Relaxed structures from a DFT study of an O vacancy near the interface of HfO2 on Si(001)

They can include metastable forms and reference structures, such as a clean host or a free molecule. Learned potentials proposed many of the starting structures, and made any amorphous part.

A reaction's end (H6Hf39O89Si104, charge +2), relaxed in HSE06:
238
Lattice="10.8885 0 0 0 10.8885 0 -0.3885 -0.5417 31.6355" pbc="T T T"
O 1.329 9.347 0.158
O 1.226 4.125 0.25
Si 7.633 8.349 0.383
Si 0.166 10.478 0.438
Si 5.346 10.659 0.438
Si 2.432 3.051 0.542
Si 0.018 5.165 0.637
Si 7.447 3.145 0.748
Si 5.851 4.943 0.728
Si 2.377 8.21 0.704
Si 1.253 1.304 1.694
Si 9.319 9.456 1.692
Si 6.531 1.299 1.835
Si 9.323 4.008 1.901
Si 3.986 4.09 1.926
Si 6.698 6.771 1.899
Si 3.921 9.472 1.9
Si 1.14 6.724 1.976
Si 8.01 -0.047 3.111
Si 10.735 2.592 3.144
Si 2.556 0 3.191
Si 5.287 8.097 3.237
Si 10.62 8.127 3.2
Si 5.219 2.631 3.275
Si 2.595 5.423 3.273
Si 8.065 5.445 3.282
Si 9.357 1.286 4.532
Si 1.197 3.998 4.531
Si 1.154 9.5 4.516
Si 6.667 9.493 4.532
Si 3.88 1.299 4.635
Si 6.637 4.037 4.559
Si 3.915 6.781 4.628
Si 9.382 6.78 4.656
Si 5.295 -0.062 5.92
Si 10.698 -0.057 5.917
Si 8.008 2.667 5.899
Si 5.277 5.389 5.944
Si 10.763 5.38 5.927
Si 2.518 8.149 5.917
Si 7.989 8.145 5.945
Si 2.527 2.677 5.955
Si 1.161 1.311 7.284
Si 6.645 1.312 7.284
Si 3.906 4.035 7.311
Si 9.369 4.031 7.26
Si 1.205 6.756 7.304
Si 6.633 6.772 7.285
Si 3.909 9.482 7.269
Si 9.353 9.485 7.311
Si 2.549 -0.042 8.613
Si 10.71 2.683 8.64
Si 8.015 5.407 8.606
Si 5.253 8.115 8.635
Si 7.991 -0.044 8.67
Si 5.279 2.666 8.653
Si 2.56 5.403 8.681
Si 10.712 8.111 8.657
Si 3.885 1.303 9.999
Si 9.361 1.336 10.008
Si 1.178 4.028 10.024
Si 6.659 4.065 9.97
Si 9.354 6.737 10.014
Si 3.934 6.761 10.033
Si 1.212 9.484 9.983
Si 6.597 9.474 10.009
Si -0.131 -0.021 11.328
Si 8.016 2.734 11.341
Si 7.941 8.071 11.344
Si 5.223 -0.055 11.371
Si 2.54 2.659 11.381
Si 5.303 5.38 11.368
Si 10.721 5.393 11.396
Si 2.563 8.136 11.361
Si 6.574 1.413 12.617
Si 9.348 9.48 12.566
Si 3.931 4.015 12.711
Si 1.241 6.753 12.717
Si 1.193 1.31 12.784
Si 9.366 4.044 12.787
Si 6.621 6.715 12.792
Si 3.879 9.471 12.786
Si 7.983 0.029 13.791
Si 10.686 8.14 13.935
Si 5.259 2.681 14.123
Si 2.643 5.391 14.087
Si 5.218 8.065 14.131
Si 2.538 -0.041 14.187
Si -0.123 2.711 14.161
Si 7.992 5.359 14.188
Si 6.677 9.582 15.14
Si 9.238 1.303 15.282
Si 9.468 6.76 15.382
Si 1.111 9.406 15.415
Si 1.312 4.075 15.521
Si 3.953 1.294 15.569
Si 6.588 4.009 15.586
Si 3.918 6.702 15.625
Si 8.122 8.339 16.409
Si 10.32 10.59 16.548
Si 1.978 7.603 16.635
Si 5.556 -0.017 16.737
Si 0.328 5.862 16.687
Si 7.678 2.279 16.753
Si 2.918 2.96 16.91
Si 5.144 5.185 17.091
O 9.17 9.485 17.213
O 6.639 1.098 17.324
O 6.998 7.645 17.323
O 4.044 4.002 17.616
H 8.374 2.823 17.948
O 10.578 0.424 18.024
H 2.158 8.032 18.042
O 5.011 9.905 17.985
O -0.055 5.433 18.206
O 2.378 2.352 18.352
O 5.741 5.745 18.526
Hf 5.963 7.998 18.977
Hf 9.188 10.242 19.294
Hf 0.959 1.405 19.442
O 7.68 8.989 19.416
O 3.903 7.918 19.575
O 1.669 10.323 19.565
Hf 3.683 10.013 19.697
O 10.568 2.869 19.823
O 8.056 0.913 19.917
Hf 10.088 4.888 19.931
O 8.546 6.164 19.873
O 4.27 1.087 20.01
O 5.91 3.002 20.116
Hf 3.875 3.176 20.164
O 10.067 8.775 20.338
Hf 6.785 4.971 20.422
O 2.431 4.588 20.469
O 8.468 3.788 20.618
O 6.47 7.126 20.717
O 5.465 9.777 20.654
O 10.453 0.404 20.756
Hf 6.213 0.932 20.806
O 4.768 5.058 21.041
O 2.005 1.991 21.114
Hf 3.336 6.666 21.127
Hf 8.315 7.852 21.15
Hf 9.186 2.043 21.344
Hf 0.832 9.61 21.443
O 0.308 5.313 21.534
O 1.507 7.678 21.574
O 2.95 10.071 21.649
O 7.604 9.881 21.907
O 7.318 1.942 22.232
Hf 1.634 3.89 22.216
O 3.846 2.945 22.292
O 4.41 7.689 22.334
O 6.866 4.951 22.492
O 9.136 6.418 22.452
O -0.212 2.833 22.61
O 5.192 0.523 22.67
Hf 3.148 0.866 22.707
Hf 5.67 9.149 22.756
O 3.026 5.486 22.923
O 10.257 8.822 22.926
Hf 0.163 6.83 23.004
O 1.098 -0.04 23.139
Hf 4.971 4.557 23.19
O 7.376 7.96 23.255
O 9.233 0.728 23.403
H 1.955 2.244 23.63
Hf 8.582 9.715 23.732
Hf 0.107 1.422 24.036
O 0.885 5.113 24.045
Hf 7.82 5.999 24.008
Hf 6.751 1.498 24.135
O 5.824 3.224 24.409
O 1.669 7.8 24.365
O 6.662 10.374 24.407
O 5.673 5.986 24.525
O 3.238 -0.102 24.552
O 4.928 8.633 24.766
O 9.966 6.712 24.864
Hf 2.668 6.069 24.95
O 3.498 4.175 25.1
O 8.615 4.419 25.181
H 1.622 3.199 25.298
Hf 1.641 9.588 25.358
O 0.692 2.989 25.493
O 0.655 0.461 25.748
O 5.219 1.323 25.717
O 8.046 1.542 25.734
O 8.816 9.611 25.728
Hf 10.566 4.921 25.774
O 7.667 7.023 25.824
Hf 4.748 10.287 25.939
Hf 5.705 7.293 26.105
Hf 4.487 3.044 26.392
O 1.46 5.768 26.541
O 3.727 6.834 26.503
Hf 9.4 7.793 26.597
O 0.315 8.777 26.73
O 3.024 9.5 26.813
Hf 7.911 3.273 26.865
O 6.062 4.186 26.883
O 6.214 9.19 27.054
O 9.947 3.369 27.206
Hf 8.04 -0.145 27.354
O 2.591 2.653 27.37
Hf 0.592 1.773 27.451
O 9.928 5.999 27.502
O 9.857 0.5 27.889
O 4.507 0.262 27.999
O 7.153 1.679 28.027
O 6.181 6.721 28.112
Hf 2.472 6.695 28.176
O 8.921 8.912 28.242
O 1.455 0.214 28.564
O 4.824 2.934 28.733
O 7.965 4.277 28.716
O 3.788 5.251 28.661
Hf -0.074 9.714 28.759
Hf 5.955 4.869 28.895
Hf 3.142 9.919 28.905
Hf 10.181 4.609 29.011
O 1.63 8.467 29
O 0.587 2.963 29.098
O 1.306 5.345 29.141
O 4.296 8.307 29.149
O 6.942 -0.479 29.191
Hf 2.599 3.613 29.17
Hf 6.316 8.45 29.218
Hf 5.682 1.142 29.297
O 7.467 7.33 30.479
O 4.408 -0.134 30.615
O 10.224 10.272 30.553
O 2.824 2.409 30.74
O 5.444 4.812 30.788
H 7.228 2.269 30.885
O 9.864 5.115 30.872
H 2.639 7.002 31.173
O 6.052 8.961 31.538

A reaction's end (H6Hf39O89Si104, charge +2), relaxed in HSE06 under constraints:
238
Lattice="10.8885 0 0 0 10.8885 0 -0.3885 -0.5417 31.6355" pbc="T T T"
O 1.321 9.344 0.162
O 1.211 4.126 0.25
Si 7.63 8.352 0.385
Si 0.168 10.485 0.433
Si 5.347 10.667 0.434
Si 2.422 3.057 0.546
Si 0.007 5.168 0.649
Si 7.441 3.156 0.749
Si 5.838 4.952 0.73
Si 2.375 8.212 0.706
Si 1.248 1.308 1.698
Si 9.318 9.464 1.687
Si 6.526 1.307 1.835
Si 9.315 4.011 1.911
Si 3.978 4.096 1.929
Si 6.692 6.776 1.901
Si 3.918 9.48 1.896
Si 1.137 6.728 1.98
Si 8.007 -0.04 3.109
Si 10.729 2.594 3.149
Si 2.554 0.006 3.191
Si 5.281 8.106 3.236
Si 10.617 8.136 3.199
Si 5.214 2.637 3.276
Si 2.589 5.428 3.278
Si 8.058 5.452 3.287
Si 9.351 1.29 4.535
Si 1.191 4.004 4.534
Si 1.15 9.507 4.516
Si 6.663 9.501 4.53
Si 3.876 1.305 4.636
Si 6.63 4.044 4.561
Si 3.911 6.79 4.629
Si 9.378 6.789 4.655
Si 5.291 -0.055 5.92
Si 10.694 -0.051 5.918
Si 8.002 2.674 5.899
Si 5.271 5.396 5.946
Si 10.757 5.388 5.926
Si 2.513 8.156 5.917
Si 7.984 8.153 5.945
Si 2.523 2.683 5.956
Si 1.156 1.317 7.285
Si 6.639 1.32 7.285
Si 3.901 4.043 7.311
Si 9.364 4.039 7.259
Si 1.2 6.763 7.304
Si 6.629 6.78 7.285
Si 3.904 9.489 7.269
Si 9.348 9.492 7.312
Si 2.545 -0.035 8.614
Si 10.705 2.692 8.639
Si 8.01 5.415 8.606
Si 5.248 8.123 8.634
Si 7.986 -0.036 8.669
Si 5.274 2.675 8.654
Si 2.554 5.411 8.68
Si 10.708 8.118 8.657
Si 3.88 1.312 10
Si 9.355 1.345 10.006
Si 1.172 4.036 10.023
Si 6.654 4.073 9.97
Si 9.349 6.745 10.014
Si 3.929 6.769 10.031
Si 1.207 9.491 9.984
Si 6.592 9.482 10.007
Si -0.137 -0.012 11.325
Si 8.011 2.742 11.34
Si 7.936 8.08 11.342
Si 5.22 -0.046 11.37
Si 2.533 2.668 11.38
Si 5.298 5.389 11.367
Si 10.716 5.401 11.396
Si 2.559 8.142 11.361
Si 6.57 1.421 12.619
Si 9.341 9.491 12.563
Si 3.925 4.024 12.709
Si 1.237 6.759 12.718
Si 1.185 1.32 12.782
Si 9.361 4.051 12.786
Si 6.616 6.724 12.789
Si 3.876 9.481 12.783
Si 7.98 0.039 13.794
Si 10.681 8.152 13.928
Si 5.253 2.691 14.121
Si 2.638 5.396 14.089
Si 5.215 8.077 14.129
Si 2.532 -0.031 14.18
Si -0.131 2.717 14.164
Si 7.986 5.367 14.184
Si 6.674 9.593 15.143
Si 9.232 1.31 15.292
Si 9.462 6.772 15.372
Si 1.106 9.419 15.406
Si 1.307 4.076 15.524
Si 3.941 1.305 15.564
Si 6.582 4.019 15.582
Si 3.916 6.714 15.62
Si 8.122 8.348 16.408
Si 1.975 7.617 16.625
Si 10.324 10.6 16.555
Si 5.542 -0.005 16.73
Si 0.326 5.877 16.669
Si 7.664 2.288 16.755
Si 2.913 2.962 16.92
Si 5.134 5.194 17.083
O 9.18 9.486 17.218
O 6.618 1.113 17.327
O 6.995 7.651 17.318
O 4.033 4.017 17.596
O 10.597 0.42 18.037
H 8.357 2.834 17.951
H 2.146 8.05 18.034
O 4.986 9.924 17.982
O -0.064 5.454 18.19
O 2.398 2.348 18.375
O 5.728 5.75 18.521
Hf 5.952 7.995 18.969
Hf 9.204 10.223 19.302
O 7.684 8.979 19.408
Hf 0.971 1.407 19.461
O 3.887 7.903 19.572
O 1.669 10.332 19.608
Hf 3.675 9.984 19.69
O 10.59 2.886 19.832
O 8.069 0.899 19.895
Hf 10.072 4.902 19.901
O 8.527 6.161 19.872
O 4.231 1.061 20.109
O 5.891 2.974 20.103
Hf 3.867 3.162 20.221
Hf 6.765 4.957 20.418
O 10.056 8.779 20.404
O 2.424 4.607 20.469
O 8.463 3.779 20.575
O 5.466 9.745 20.626
O 6.443 7.114 20.7
O 10.448 0.409 20.758
Hf 6.225 0.9 20.794
O 4.762 5.024 21.061
Hf 3.328 6.655 21.139
Hf 8.278 7.842 21.143
O 2.001 2.023 21.152
Hf 9.186 2.047 21.309
O 0.269 5.324 21.524
Hf 0.824 9.634 21.496
O 1.502 7.683 21.591
O 2.972 10.009 21.669
O 7.592 9.859 21.913
O 7.322 1.935 22.181
Hf 1.583 3.947 22.189
O 4.418 7.658 22.34
O 3.834 2.92 22.352
O 6.895 4.982 22.469
O 9.151 6.482 22.465
O -0.182 2.757 22.633
O 5.23 0.471 22.657
Hf 3.198 0.805 22.663
Hf 5.655 9.13 22.762
O 3.009 5.465 22.922
Hf 0.171 6.849 23.037
O 10.336 8.886 23.029
O 1.125 0.137 23.079
Hf 5.007 4.542 23.227
O 7.357 7.948 23.255
O 9.087 0.701 23.443
Hf 8.552 9.639 23.771
H 2.265 2.487 23.98
O 0.879 5.074 24.029
Hf 7.84 5.987 24.031
Hf -0.077 1.377 24.118
Hf 6.837 1.48 24.119
O 5.987 3.23 24.334
O 1.693 7.766 24.375
O 3.257 -0.113 24.518
H 1.742 2.725 24.54
O 5.733 5.994 24.525
O 6.655 10.357 24.45
O 4.925 8.626 24.761
O 9.981 6.678 24.876
Hf 2.66 6.015 24.965
O 3.674 4.228 25.091
O 8.605 4.417 25.206
Hf 1.687 9.543 25.391
O 0.41 2.861 25.458
O 0.679 0.376 25.731
O 5.229 1.359 25.664
O 8.854 9.606 25.744
O 8.098 1.54 25.752
Hf -0.311 4.825 25.771
O 7.681 7.057 25.823
Hf 4.798 10.307 25.915
Hf 5.705 7.292 26.108
Hf 4.466 3.021 26.445
O 1.466 5.69 26.548
O 3.71 6.839 26.494
Hf 9.433 7.757 26.619
O 0.36 8.72 26.747
O 3.08 9.498 26.81
Hf 7.891 3.278 26.886
O 6.042 4.179 26.894
O 6.223 9.194 27.05
O 2.575 2.679 27.339
O 9.902 3.388 27.293
Hf 8.064 -0.153 27.362
Hf 0.568 1.811 27.371
O 9.937 5.981 27.516
O 9.874 0.507 27.875
O 4.529 0.292 27.974
O 7.15 1.672 28.021
O 6.177 6.724 28.106
Hf 2.454 6.687 28.172
O 8.951 8.915 28.243
O 1.478 0.218 28.517
O 4.808 2.931 28.742
O 7.924 4.287 28.738
O 3.769 5.251 28.653
Hf -0.041 9.735 28.752
Hf 5.94 4.878 28.901
Hf 3.159 9.936 28.886
Hf 10.184 4.615 29.031
O 1.658 8.479 29.007
O 0.6 2.96 29.073
O 6.953 -0.48 29.194
Hf 2.577 3.608 29.171
O 1.296 5.355 29.171
O 4.318 8.327 29.16
Hf 6.324 8.452 29.217
Hf 5.693 1.144 29.301
O 7.462 7.327 30.484
O 10.248 10.289 30.544
O 4.418 -0.119 30.609
O 2.814 2.413 30.745
O 5.413 4.823 30.792
H 7.229 2.279 30.888
O 9.839 5.118 30.894
H 2.64 7.002 31.178
O 6.056 8.97 31.541
